DFT results

[HSE06 hybrid DFT] wurtzite GaN [P63mc], Fe on Ga's site next to Sc on Ga's site, charge 0, spin 5/2, about C1 symmetry, nucleus: Ga with 4 N at 1.94 to 1.95 Å, 3.16 Å from the atom with the most spin, mean of 2 alike (remark: the isotropic part lacks core polarization): isotropic ⁶⁹Ga hyperfine coupling a = 6.38 MHz, axial ⁶⁹Ga hyperfine coupling b (A∥ = a + 2b) = 0.94 MHz
[PBEsol on HSE06 geometries] β-Ga₂O₃, Ca substitutional on Ga neighboring a Ti substitutional on Ga, charge +1, spin 1/2, on the Ga site with 6 O at a mean 2.00 Å and the Ga site with 6 O at a mean 2.00 Å, about C1 symmetry, nucleus: Ga with 6 O at 1.93 to 2.07 Å, 2.07 Å from the atom with the most spin (remark: the isotropic part lacks core polarization): isotropic ⁶⁹Ga hyperfine coupling a = -37.2 MHz, axial ⁶⁹Ga hyperfine coupling b (A∥ = a + 2b) = -0.33 MHz